At the r2SCAN+rVV10 level, a freestanding (-111)-oriented monoclinic HfO$_2$ (P21/c) thin film with a thickness of 6 cation layers (bare, doped with 1 La for Hf and 1 interstitial H per 44 Å² cell, dopants in the middle layers) (remark: not checked against measurements) shows a solution energy (taking up hexagonal La2O3 and H2O and giving off monoclinic HfO2) of 0.984 eV per La and a magnitude of the change on doping in the vacuum-level step of 0.63 eV.